{"formula": "Si(100)-(2×1), with one H on each dimer atom", "case": "etch step I(g) → I (on its neighbour Si and a further Si), with the surface's Si-Si parted (the first reaction of I• near the Si-Si back bond of (*Si)2(*SiH)SiI), 1.18 nm² cell", "xc": "RPBE//r2SCAN+rVV10", "remark": "r2SCAN+rVV10 missed its lab check on barriers; a barrierless path may exist; a lower path may exist; another bond may react more easily; semilocal DFT tends to lower or remove radicals' barriers; the gas has taken charge in one state, which semilocal DFT tends to put too low; the saddle may be that of another motion", "activation energy from the adsorbed state [eV]": 0.41}
{"formula": "(101) surface of α-cristobalite SiO₂ with 4.9 fluorine atoms per square nanometer", "case": "etch step (*O)2SiF2 + HF(g) + NH3(g) → (*O)SiF3 + *OH + NH3(g) (HF breaking the Si-O back bond, with NH3 as the proton's relay; once the site has reacted with 1 HF), periodic slab with a lateral area of 1.63 nm²", "xc": "HSE06-D3(BJ)//r2SCAN+rVV10 with a CCSD(T) cluster correction", "remark": "r2SCAN+rVV10 missed its lab check on barriers; a barrierless path may exist; a higher saddle may lie on the way; the saddle covers only a later part of the step", "E_a from the start of the path [eV]": 0.17, "TS energy relative to isolated reactants [eV]": -0.79, "largest forward energy span between any two states of the reaction profile, including desorption [eV]": 0.77}
{"formula": "hydroxylated m-HfO₂(1̄11), OH_t = 2.3 nm⁻² and OH_br = 2.3 nm⁻² (t = terminal, br = bridging)", "case": "reaction O-H* + CoCp(CO)2 → O-Co(CO)2* + CpH (first ligand exchange), 1.31 nm² slab cell", "xc": "r2SCAN+rVV10", "remark": "this method missed its lab check on barriers; a spin crossing wasn't calculated; its electronic state is in doubt; the barrier may be largely the molecule's release from another site", "activation energy from the adsorbed state [eV]": 1.43, "E_TS relative to separated reactants [eV]": 0.37, "reverse barrier from an intermediate [eV]": 0.53}
{"formula": "H/Ge(111) at a coverage of one H on every top-layer Ge atom", "case": "etch step (*Ge)SiH2(OH) + HF(g) → *GeH + SiH2F(OH)(g) (HF breaking the last Si-Ge back bond), periodic slab with a lateral area of 1.25 nm²", "xc": "HSE06-D3(BJ)//r2SCAN+rVV10 with a CCSD(T) cluster correction", "remark": "r2SCAN+rVV10 missed its lab check on barriers", "activation energy from the adsorbed state [eV]": 1.80, "TS energy relative to isolated reactants [eV]": 1.44, "E_a,rev (from adsorbed products) [eV]": 2.74}
{"formula": "TiN(100) surface without adsorbates", "case": "reaction CCTBA → CO* + C11H10Co2O5* (dissociative adsorption), 1.16 nm² slab cell", "xc": "rev-vdW-DF2//r2SCAN+rVV10", "remark": "r2SCAN+rVV10 missed its lab check on barriers", "activation energy from the adsorbed state [eV]": 0.74, "E_TS relative to separated reactants [eV]": -1.39, "reverse activation energy [eV]": 0.68, "maximum uphill energy along the reaction pathway, from any state to any later one [eV]": 0.74}
{"formula": "HfSiO₄ in the amorphous state", "case": "reaction Si-O + CH3OH → Si-OCH3 + H-O of one molecule with one Si-O bond, attack at Si with 4 O nearest neighbors, breaking a typical 1.66 Å bond to O, which has 1 Si and 2 Hf neighbors and bond angles of 100° and 101° with that bond", "xc": "r2SCAN on r2SCAN+rVV10 geometries", "remark": "barely checked against measurements; a learned potential made the glass; other bonds change too; probably about 0.2 eV too low, to judge by coupled cluster on molecules; the search is unsure in glasses with a metal; the highest of 2 saddles; includes the molecule's move from another atom, where it may react more easily; a higher saddle may lie on the way", "reaction barrier measured from the molecule's most stable state beside the bond [eV]": 2.10}
{"formula": "ScF3(100) at its fivefold site", "case": "ligand transfer F* + Sn(acac)2 → acac* + SnF(acac), which hands acac to a top Sc atom (originally bonded to 5 F), 1.62 nm² cell", "xc": "ωB97M-V//r2SCAN+rVV10", "remark": "r2SCAN+rVV10 missed its lab check on barriers; a higher saddle may lie on the way; a lower path may exist; the saddle covers only a later part of the step", "E_a from the initial state of the path [eV]": 0.18, "transition state energy with respect to the separated reactants [eV]": -1.58}
{"formula": "amorphous Ta₂O₅ surface with an OH density of 4.7 nm⁻²", "case": "etch step *Ta + *OH + HCl(g) → *Ta-Cl + H2O(g) (HCl turning OH into H2O), lateral cell area of 1.27 nm²", "xc": "ωB97M-V//r2SCAN+rVV10", "remark": "not checked against measurements; a barrierless path may exist; a higher saddle may lie on the way; one patch of a glass that a learned potential made; the saddle covers only a later part of the step; the surface is metastable, as it has a lower form", "E_a from the initial state of the path [eV]": 0.37, "transition state energy with respect to the separated reactants [eV]": -0.39}
{"formula": "β-Ga₂O₃(010), hydroxylated, terminal OH 5.8 nm⁻², bridging OH 5.8 nm⁻²", "case": "reaction OH* + NH3 → NH2* + H2O (surface group's replacement), 1.37 nm² slab cell", "xc": "rev-vdW-DF2//r2SCAN+rVV10", "remark": "not checked against measurements; the barrier may be largely the molecule's release from another site", "activation energy from the adsorbed state [eV]": 1.03, "E_TS relative to separated reactants [eV]": 0.00, "E_a,rev (from adsorbed products) [eV]": 0.28, "maximum uphill energy along the full pathway through desorption, from any state to any later one [eV]": 1.28}
{"formula": "amorphous La2Si2O7", "case": "reaction La-O + NH3 → La-NH2 + H-O of one molecule with one La-O bond, at one 2.68 Å bond picked as typical, with the attacked La bonded to 7 O, and the leaving O to 1 Si and 3 La at angles of 88°, 102° and 105° to the bond", "xc": "r2SCAN+rVV10", "remark": "barely checked against measurements; a learned potential made the glass; other bonds change too; probably about 0.2 eV too low, to judge by coupled cluster on molecules; the search is unsure in glasses with a metal; a higher saddle may lie on the way", "reaction barrier measured from the molecule's most stable state beside the bond [eV]": 0.82}
{"formula": "otherwise H-saturated 3C-SiC(001)-2×1 slab", "case": "reaction GeH4(g) → GeH3* + H* (dissociative adsorption) at the two atoms of one dimer (bare Si and bare Si), 1.52 nm² slab cell", "xc": "HSE06-D3(BJ)//r2SCAN+rVV10", "remark": "r2SCAN+rVV10 missed its lab check on barriers", "activation energy from the adsorbed state [eV]": 0.18, "E_TS relative to separated reactants [eV]": -0.53, "reverse activation energy [eV]": 2.95, "maximum uphill energy along the reaction pathway, from any state to any later one [eV]": 0.18}
{"formula": "fluorinated wurtzite ZnO(10-10), with 11.9 F per nm²", "case": "ligand transfer F* + BCl3 → Cl* + BFCl2, which hands Cl to a top Zn atom (originally bonded to 4 F and 1 O; already with 1 Cl in place of as many F), 1.34 nm² cell", "xc": "RPBE//r2SCAN+rVV10", "remark": "r2SCAN+rVV10 missed its lab check on barriers; a barrierless path may exist; the saddle covers only part of the step; the surface is metastable, as it has a lower form", "E_a from the initial state of the path [eV]": 0.27, "transition state energy with respect to the separated reactants [eV]": 0.71, "reverse activation barrier relative to the adsorbed products [eV]": 1.14}
{"formula": "α-Al₂O₃(0001) covered by 5.1 terminal OH and 5.1 bridging OH groups per nm²", "case": "etch step *Al + *OH + HI(g) → *Al-I + H2O(g) (HI turning OH into H2O), periodic slab with a lateral area of 1.37 nm²", "xc": "rev-vdW-DF2//r2SCAN+rVV10", "remark": "not checked against measurements; a higher saddle may lie on the way; the saddle covers only a later part of the step; the saddle may be that of another motion", "E_a from the start of the path [eV]": 0.02, "TS energy relative to isolated reactants [eV]": -0.78, "largest forward energy span between any two states of the reaction profile, including desorption [eV]": 0.76}
{"formula": "Si0.5Ge0.5(100), with OH on each dimer's Si and H on its Ge, on alternate sides of the row", "case": "etch step (*GeH)(*Si)2Si(OH) + HCl(g) → (*GeH)(*Si)SiCl(OH) + *SiH (HCl breaking the Si-Si back bond), at a site where one Si atom starts bonded to O at 1.66, Si at 2.35, Si at 2.37, Ge at 2.47 Å, 1.22 nm² cell", "xc": "rev-vdW-DF2//r2SCAN+rVV10", "remark": "r2SCAN+rVV10 missed its lab check on barriers; a lower path may exist; one random arrangement of the alloy", "activation energy from the adsorbed state [eV]": 1.44, "transition state energy with respect to the separated reactants [eV]": 0.98, "reverse activation energy [eV]": 1.58}
{"formula": "amorphous SiOₓ with x = 1.5 (modelled as Si44O66)", "case": "reaction Si-O + NH3 → Si-NH2 + H-O of one molecule with one Si-O bond, mean over 3 typical bonds", "xc": "r2SCAN+rVV10", "remark": "barely checked against measurements; the glass is a bond-switching model; probably about 0.2 eV too low, to judge by coupled cluster on molecules; at some sites it includes the molecule's move from another atom, where it may react more easily", "reaction barrier measured from the molecule's most stable state beside the bond [eV]": 2.36}
{"formula": "(110) face of InAs with no preadsorbed species", "case": "etch step CH2F2(g) → CH2F (on 1 As) + F (on 1 In) (CH2F2 breaking its C-F bond), periodic slab with a lateral area of 1.57 nm²", "xc": "rev-vdW-DF2//r2SCAN+rVV10", "remark": "not checked against measurements", "activation energy from the adsorbed state [eV]": 0.88, "TS energy relative to isolated reactants [eV]": 0.59, "reverse activation energy [eV]": 1.24, "largest energy rise from any state to a later one on the reaction profile (overall barrier) [eV]": 0.88}
{"formula": "otherwise clean GaAs(111)A-2×2", "case": "reaction PH3(g) + Cl* → PH2* + HCl(g) (exchange with a surface group; the molecule's H atom bonds to the surface group's Cl atom, and the rest of the molecule stays on the surface) at a surface Ga atom, a neighbouring As bears H, 1.66 nm² cell", "xc": "rev-vdW-DF2//r2SCAN+rVV10", "remark": "not checked against measurements; the saddle may be that of another motion", "activation energy from the adsorbed state [eV]": 1.49, "E_TS relative to separated reactants [eV]": 0.90, "E_a,rev (from adsorbed products) [eV]": 0.12, "maximum uphill energy along the full pathway through desorption, from any state to any later one [eV]": 1.71}
{"formula": "biaxially strained (+3.0%) GaN(0001) with H termination outside the reaction site", "case": "reaction NH3(g) + CH3* → NH2* + CH4(g) (exchange with a surface group; the molecule's H atom bonds to the surface group's C atom, and the rest of the molecule stays on the surface) at a surface Ga atom, fractional H surface coverage 0.75, Ga-H at a neighbouring site, slab supercell with 1.11 nm² surface area per side", "xc": "rev-vdW-DF2//r2SCAN+rVV10", "remark": "not checked against measurements", "activation energy from the adsorbed state [eV]": 1.45, "E_TS relative to separated reactants [eV]": -0.25, "E_a,rev (from adsorbed products) [eV]": 0.29}
{"formula": "uncovered Pt(111) surface", "case": "reaction H2O → OH* + H* (dissociative adsorption), 1.07 nm² slab cell", "xc": "rev-vdW-DF2//r2SCAN+rVV10", "remark": "r2SCAN+rVV10 missed its lab check on barriers; its electronic state is in doubt", "activation energy from the adsorbed state [eV]": 0.90, "E_TS relative to separated reactants [eV]": 0.53, "reverse activation energy [eV]": 0.17, "maximum uphill energy along the reaction pathway, from any state to any later one [eV]": 0.90}
{"formula": "β-phase Si₃N₄ (0001) surface functionalized with NH₂ at 6.0 groups/nm² and NH at 6.0 groups/nm²", "case": "etch step (*N)2(*NH)Sn(NH2) + HF(g) + H2O(g) → (*N)2(*NH)SnF + H2O(g) + NH3(g) (HF replacing NH2, with H2O as the proton's relay; Sn in place of the reacting Si atom), periodic slab with a lateral area of 1.50 nm²", "xc": "rev-vdW-DF2//r2SCAN+rVV10", "remark": "r2SCAN+rVV10 missed its lab check on barriers; a proton is already shared or passed in the adsorbed state", "activation energy from the adsorbed state [eV]": 0.40}
{"formula": "H-containing amorphous SiBCN (8 at.% H, simulated as Si₂₈B₂₄N₅₄C₈H₁₀)", "case": "reaction Si-N + CH3OH → Si-OCH3 + H-N of one molecule with one Si-N bond, bond with min. E_TS among those tested", "xc": "rev-vdW-DF2 on r2SCAN+rVV10 geometries", "remark": "barely checked against measurements; the glass is a bond-switching model; this glass's gap and easiest reactions may be those of defects; probably about 0.2 eV too low, to judge by coupled cluster on molecules", "reaction barrier measured from the molecule's most stable state beside the bond [eV]": 0.45}
{"formula": "hydroxylated (110) face of rutile SnO₂ with 4.7 terminal OH and 4.7 bridging OH per nm²", "case": "reaction OH* + H2S → SH* + H2O (surface group's replacement), 1.29 nm² slab cell", "xc": "HSE06-D3(BJ)//r2SCAN+rVV10", "remark": "not checked against measurements; sensitive to the slab's thickness", "activation energy from the adsorbed state [eV]": 1.17, "E_TS relative to separated reactants [eV]": 0.75, "E_a,rev (from adsorbed products) [eV]": 1.38}
{"formula": "amorphous Zn2SiO4", "case": "reaction Si-O + NH3 → Si-NH2 + H-O of one molecule with one Si-O bond, at one 1.64 Å bond picked as typical, with the attacked Si bonded to 4 O, and the leaving O to 1 Si and 2 Zn at angles of 121° and 125° to the bond", "xc": "r2SCAN+rVV10", "remark": "barely checked against measurements; a learned potential made the glass; other bonds change too; probably about 0.2 eV too low, to judge by coupled cluster on molecules; the search is unsure in glasses with a metal; the highest of 2 saddles; includes the molecule's move from another atom, where it may react more easily; a higher saddle may lie on the way", "reaction barrier measured from the molecule's most stable state beside the bond [eV]": 1.37}
{"formula": "bare Ru(10-10)", "case": "etch step SF6(g) → 2 F (each on 2 Ru) + SF4 (on 1 Ru), where the SF4 is held only through its F, with no bond from its S to the surface (SF6 breaking its S-F bond), 0.92 nm² cell", "xc": "r2SCAN+rVV10", "remark": "not checked against measurements; its electronic state is in doubt; r2SCAN+rVV10's magnetism here may be an artefact", "activation energy from the adsorbed state [eV]": 0.14, "effective activation energy E_a,eff (largest uphill climb from any state to a later one) [eV]": 0.14}